harmonic transition-state theory on rev-vdW-DF2 run on iPr-amd ligand loss from adsorbed Al(iPr-amd)(C2H5)2, giving Al(C2H5)2* + iPr-amd* on Al-terminated NiAl(100), iPr-amd: N,N'-diisopropylacetamidinate (remark: this method missed its lab check on barriers) finished: log10 of the reverse reaction rate per site in s⁻¹ at unit coverages and 300 °C = 1.1, log10 of the reaction probability per incident gas molecule at 300 °C = 0.0
harmonic transition-state theory on RPBE//rev-vdW-DF2 run on SiBr3Cl* scission to SiBr3* + Cl* on Si-terminated ZrSi2 (021) (axis convention c < a < b) (remark: DFT didn't follow the whole path) finished: log10 of the reverse reaction rate per site in s⁻¹ at unit coverages and 300 °C = -3.1, log10 of the reaction probability per incident gas molecule at 300 °C = -12.5
harmonic transition-state theory on optB88-vdW//rev-vdW-DF2 run on reaction MoCp(CO)2(NO)* → Mo(cyclo[CCHCHCHCH])(CO)2(NO)* + H* on Mo(321) (remark: the same calculation in rev-vdW-DF2 missed its lab check on barriers; an adsorbate's ring lies on the surface, and has nearly left its metal; it probably has a faster way to split) finished: log10 of the reverse reaction rate per site in s⁻¹ at unit coverages and 300 °C = -2.2
harmonic transition-state theory on optB88-vdW//rev-vdW-DF2 run on bond scission in SiBr2N(CH3)2* yielding SiBrN(CH3)2* + Br* on Si-terminated HfSi(210) (axes chosen so that b < c < a) (remark: the same calculation in rev-vdW-DF2 missed its lab check on barriers; no saddle was found on the path) finished: log10 of the reverse reaction rate per site in s⁻¹ at unit coverages and 300 °C = 5.7
harmonic transition-state theory on r2SCAN+rVV10//rev-vdW-DF2 run on the reaction HCOOH* → COOH* + H* on Ru(10-15) precovered with 1.2 dmbd per nm², 1.69 nm² cell, dmbd: 2,3-dimethylbutadiene (remark: the same calculation in rev-vdW-DF2 missed its lab check on clean surfaces' barriers) finished: log10 of the reverse reaction rate per site in s⁻¹ at unit coverages and 300 °C = 1.3
harmonic transition-state theory on r2SCAN+rVV10//rev-vdW-DF2 run on BHOC(CH3)(CHC(CH3)(O))* → acac* + BH* on Rh(100), acac: acetylacetonate (remark: the same calculation in rev-vdW-DF2 missed its lab check on barriers; a lower path, on which other bonds change too, may exist; the barrier may be far too high, as the path may not begin at the reactant's lowest pose; further bonds break past the saddle) finished: log10 of the reverse reaction rate per site in s⁻¹ at unit coverages and 300 °C = 2.0
harmonic transition-state theory on optB88-vdW//rev-vdW-DF2 run on surface reaction Ti(CH3)Cl3* + SiH3* ⟶ Ti(CH3)Cl2* + SiH3Cl* on the Si/Ti-terminated Ti5Si3(0001) slab (remark: the same calculation in rev-vdW-DF2 missed its lab check on barriers; the program warned about an electronic state; no saddle was found on the path) finished: log10 of the reverse reaction rate per site in s⁻¹ at unit coverages and 300 °C = 1.1
harmonic transition-state theory on rev-vdW-DF2 run on the reaction O2* → 2 O* on Al-terminated D023-ZrAl3(110) (remark: this method missed its lab check on barriers; it probably has a faster way to split; no saddle, as the path falls straight to the products; a reactant or product has no intact minimum) finished: log10 of the reverse reaction rate per site in s⁻¹ at unit coverages and 300 °C = -33.0
harmonic transition-state theory on optB88-vdW//rev-vdW-DF2 run on reaction Ir(CH2CHCHCH2)(Cp)* → Ir(cyclo[CCHCHCHCH])(CH2CHCHCH2)* + H* on Ir(211) (remark: the same calculation in rev-vdW-DF2 missed its lab check on barriers; an adsorbate's ring lies on the surface, and has nearly left its metal) finished: log10 of the reverse reaction rate per site in s⁻¹ at unit coverages and 300 °C = -5.8
harmonic transition-state theory on optB88-vdW//rev-vdW-DF2 run on reaction H2* → 2 H* on Ru/Si-terminated CsCl-type RuSi(110) precovered with 8.2 Cl per nm², slab cell with a surface area of 0.97 nm² (remark: the same calculation in rev-vdW-DF2 missed its lab check on clean surfaces' barriers; the surface itself rearranges; the layer rearranges into a lower form than its reference; the layer has a lower arrangement that the search missed; the search may have missed a lower arrangement of the layer) finished: log10 of the reverse reaction rate per site in s⁻¹ at unit coverages and 300 °C = 10.5
harmonic transition-state theory on RPBE//rev-vdW-DF2 run on SiH2Cl2* dissociation to SiH2Cl* + Cl* over I-precovered (5.9 nm⁻²), Si-terminated C54-TiSi2(111), slab cell with a surface area of 1.36 nm² (remark: the surface itself rearranges; the layer has a lower arrangement that the search missed; counts from the reactant's rearranged layer; the saddle is mainly another motion than the bond's breaking) finished: log10 of the reverse reaction rate per site in s⁻¹ at unit coverages and 300 °C = 5.2
harmonic transition-state theory on r2SCAN+rVV10//rev-vdW-DF2 run on the reaction SiHCl3* → SiHCl2* + Cl* on Si-terminated Mo3Si(110) precovered with 8.9 Cl per nm², 1.35 nm² cell (remark: the same calculation in rev-vdW-DF2 missed its lab check on clean surfaces' barriers; the layer rearranges into a higher form than its reference, and a lower one may exist; the saddle has no imaginary mode on a rigid slab; the surface itself rearranges; DFT didn't follow the whole path; the saddle is mainly another motion than the bond's breaking) finished: log10 of the reverse reaction rate per site in s⁻¹ at unit coverages and 300 °C = 0.7
harmonic transition-state theory on optB88-vdW//rev-vdW-DF2 run on dissociation step *RuH2(PF3)2 → *RuH2(PF3) + *PF3 on the (110) facet of RuAl terminated by both Al and Ru (remark: the same calculation in rev-vdW-DF2 missed its lab check on barriers; a ligand is bound by another atom than usual) finished: log10 of the reverse reaction rate per site in s⁻¹ at unit coverages and 300 °C = 8.7
harmonic transition-state theory on rev-vdW-DF2 run on the reaction Si2H6* → 2 SiH3* on Ni/Si-terminated NiSi(111) precovered with 1.3 iPr-amd per nm², 1.54 nm² cell, iPr-amd: N,N'-diisopropylacetamidinate (remark: this method missed its lab check on clean surfaces' barriers) finished: log10 of the reverse reaction rate per site in s⁻¹ at unit coverages and 300 °C = -2.6
harmonic transition-state theory on optB88-vdW//rev-vdW-DF2 run on surface reaction CCCHC(C)O* → CHCC* + CCO* on η2 CuAl(001) (Al/Cu termination, b < c < a setting) (remark: the same calculation in rev-vdW-DF2 missed its lab check on barriers; a much lower path may exist) finished: log10 of the reverse reaction rate per site in s⁻¹ at unit coverages and 300 °C = 6.5
harmonic transition-state theory on rev-vdW-DF2 run on the reaction SiH2I2* → SiHI2* + H* on Si-terminated NiSi2(111) precovered with 5.2 CH2CHCH2 per nm², 1.15 nm² cell (remark: this method missed its lab check on clean surfaces' barriers; the surface itself rearranges; the layer rearranges into a higher form than its reference, and a lower one may exist; the layer has a lower arrangement that the search missed; the search may have missed a lower arrangement of the layer; the barrier may be too low, as DFT didn't follow the whole path) finished: log10 of the reverse reaction rate per site in s⁻¹ at unit coverages and 300 °C = 5.0
harmonic transition-state theory on r2SCAN+rVV10//rev-vdW-DF2 run on the reaction H2O* + I* → HI* + OH* on Al-terminated Ni2Al3(10-11) (remark: the same calculation in rev-vdW-DF2 missed its lab check on barriers) finished: log10 of the reverse reaction rate per site in s⁻¹ at unit coverages and 300 °C = 12.1
harmonic transition-state theory on RPBE//rev-vdW-DF2 run on reaction SiH2I2* → SiHI2* + H* on Si-terminated PtSi(011) (axes b < a < c) precovered with 3.8 CH3 per nm², slab cell with a surface area of 1.58 nm² finished: log10 of the reverse reaction rate per site in s⁻¹ at unit coverages and 300 °C = 1.0
harmonic transition-state theory on RPBE//rev-vdW-DF2 run on the reaction SiH3CH3* → CH3* + SiH3* on Si-terminated CoSi2(111) precovered with 5.4 CH3 per nm², 1.12 nm² cell (remark: the surface itself rearranges; the layer rearranges into a lower form than its reference) finished: log10 of the reverse reaction rate per site in s⁻¹ at unit coverages and 300 °C = -10.3
harmonic transition-state theory on r2SCAN+rVV10//rev-vdW-DF2 run on reaction Ti(HN(CH3)2)CpN* → TiCpN* + HN(CH3)2* on N/Ti-terminated TiN(100) (remark: the same calculation in rev-vdW-DF2 missed its lab check on barriers; a lower minimum than the products' lies just after the saddle) finished: log10 of the reverse reaction rate per site in s⁻¹ at unit coverages and 300 °C = 2.0
harmonic transition-state theory on RPBE//rev-vdW-DF2 run on the reaction Si3H8* → SiH3SiHSiH3* + H* on Ni-terminated δ-Ni2Si(100) (axes b < a < c) precovered with 5.7 Cl per nm², 1.05 nm² cell finished: log10 of the reverse reaction rate per site in s⁻¹ at unit coverages and 300 °C = 7.4, log10 of the reactive sticking coefficient at 300 °C, neglecting site blocking by the layer = -7.9
harmonic transition-state theory on optB88-vdW//rev-vdW-DF2 run on reaction Cu(dmap)2* → Cu(dmap)* + dmap* on Al-terminated θ-CuAl2(001) precovered with 10.9 O per nm², 1.83 nm² cell, dmap: 1-dimethylamino-2-propoxide (remark: the same calculation in rev-vdW-DF2 missed its lab check on clean surfaces' barriers; the surface itself rearranges; the layer rearranges into a lower form than its reference; the layer has a lower arrangement that the search missed; the layer rearranges into a higher form than its reference, and a lower one may exist) finished: log10 of the reverse reaction rate per site in s⁻¹ at unit coverages and 300 °C = -12.6
harmonic transition-state theory on RPBE//rev-vdW-DF2 run on Hf(NH3)Cl(a) → Hf(NH3)(a) + Cl(a) on HfN(100)-Hf/N (remark: a lower minimum than the products' lies just after the saddle) finished: log10 of the reverse reaction rate per site in s⁻¹ at unit coverages and 300 °C = 10.1
harmonic transition-state theory on RPBE//rev-vdW-DF2 run on reaction CH3* → CH2* + H* on Al-terminated Al3Ti(110) precovered with 8.6 CH3 per nm², slab cell with a surface area of 1.4 nm² (remark: the surface itself rearranges; the layer rearranges into a lower form than its reference; an adsorbed state may be short-lived; the layer has a lower arrangement that the search missed; the layer is metastable; only an estimate, as no saddle converged; may be too fast, as any rise to the separated fragments isn't counted) finished: log10 of the reverse reaction rate per site in s⁻¹ at unit coverages and 300 °C = 4.5